DFT results

| crystal | system | functional | remark | result |
|---|---|---|---|---|
| hafnium at the Σ3 (112)[1-10] symmetric tilt grain boundary in fcc rhodium | Γ = 1/0.71 atoms/nm² | r²SCAN | not checked against measurements | surface binding energy of the solute relative to a substitutional site in bulk Rh, negative for binding, at the most stable site on either fracture surface -0.31 eV |
| Ru segregant at the N-terminated Rh(111)/WC-type TaN(0001) coincidence interface | solute coverage 1 atom per 1.00 nm², 16:13 coincidence cell, 13.9° rotation, TaN strained 1.5% and 1.5% | r²SCAN | not checked against measurements; an idealized interface, with no sites tried inside the TaN; the host has moments that may be an artifact; the fracture surfaces are metastable | free-surface segregation energy of a solute from a substitutional site in bulk Rh to the TaN fracture surface (negative if bound) 0.91 eV |